DFT results

Calculations on As1 Cd1 P1 [R3m] with PET-OMAD-S (machine-learned potential) yield an atomic volume of 20.1 Å³ per atom.

Calculations on Ge1 Mn2 Si1 [P21] ((001) in-plane biaxial strain of -0.8%) with r2SCAN (remark: doubtful) yield an atomic volume of 12.5 Å³ per atom.